Calculated properties

We ran r2SCAN + spin-orbit coupling on tetragonal TlBi2O4Cl [P4/mmm, tetragonal] and found that its SOC-induced valence-band spin splitting is 0.00 meV, its spin-splitting coefficient α_VB is 0.00 eV Å, its spin-splitting energy ΔE (CB) is 0.00 meV and its spin-splitting strength α in the conduction band is 0.00 eV Å.